With DD-r²SCANH, we obtain for beta-V₂Mg₂O₇ (-3% biaxial (010) strain at constant perpendicular cell length) a computed E_gap of 5.34 eV.

Calculations on HgAlSCl in P3m1 with DD-RSH-CAM yield a computed E_gap of 2.38 eV.